Y$_{5}$RhSi$_{4}$ (P2$_{1}$/m); DFT-r2SCAN; E$_{form}$: -0.86 eV atom⁻¹
Cu$_{2}$IO$_{6}$ (P2$_{1}$2$_{1}$2); DFT-r2SCAN; E$_{form}$: -0.43 eV atom⁻¹
LiCu2TaSe4 (P-42m); DFT-r2SCAN; E$_{form}$: -0.79 eV atom⁻¹
KBeF3 (Pnma); r²SCAN+rVV10; E$_{form}$: -3.41 eV atom⁻¹